GeSi$_{2}$N$_{4}$(010) in P2$_{1}$/m (thickness t = 7.4 Å) was studied in PET-OMAD-S (machine-learned potential), where its specific surface energy equals 2.55 J/m^2.
Within PET-OMat-S (machine-learned potential), Pt$_{2}$Si$_{3}$(0001) in P6$_{3}$/mmc (thickness t = 12.1 Å) is found to have a specific surface energy of 1.05 J/m^2.
The (111) surface of NiSi2 in Fm-3m (6.3 Å film) was studied in WC (remark: doubtful: it includes the strain energy of another functional's geometry), where its specific surface energy equals 1.22 J/m^2.
Ni$_{2}$SeS(11$\bar{2}$0) in P$\bar{6}$m2 (thickness t = 7.1 Å) was studied in RPBE (remark: doubtful: it includes the strain energy of another functional's geometry), where its specific surface energy equals 0.11 J/m^2.
The (11-20) surface of CdZn2Te3 in P3m1 (6.5 Å film) was studied in SevenNet-0 (machine-learned potential), where its specific surface energy equals 0.20 J/m^2.
ZnMgO$_{2}$(10$\bar{1}$0) in R$\bar{3}$m (thickness t = 4.3 Å) was studied in DFT-r2SCAN, where its specific surface energy equals 2.13 J/m^2.
face-centered cubic Au(111) (thickness t = 21.6 Å) was studied in LDA (VWN) (remark: doubtful: it includes the strain energy of another functional's geometry), where its specific surface energy equals 1.28 J/m^2. As measured, Au (Fm-3m) has a mean surface energy of 1.39 J/m² (at melting point).
Within RPBE, NiTiSi$_{2}$(001) in Pmmn (thickness t = 4.8 Å) is found to have a specific surface energy of 1.02 J/m^2.
Within revPBE, face-centered cubic Ni(111) (thickness t = 4.0 Å) (remark: doubtful: it includes the strain energy of another functional's geometry) is found to have a specific surface energy of 1.65 J/m^2. Measurements on Ni (Fm-3m) find a mean surface energy of 1.82 J/m².
Within SevenNet-l3i5 (machine-learned potential), the (100) surface of AgCuAs2S2 in Pmn21 (7.8 Å film) is found to have a specific surface energy of 0.23 J/m^2.
Within DFT-PBEsol, rock-salt TiN(110) (thickness t = 6.0 Å) is found to have a specific surface energy of 3.05 J/m^2.
Zn$_{4}$SSe$_{2}$Te(11$\bar{2}$0) in P3m1 (thickness t = 10.0 Å) was studied in WC (remark: doubtful: it includes the strain energy of another functional's geometry), where its specific surface energy equals 0.27 J/m^2.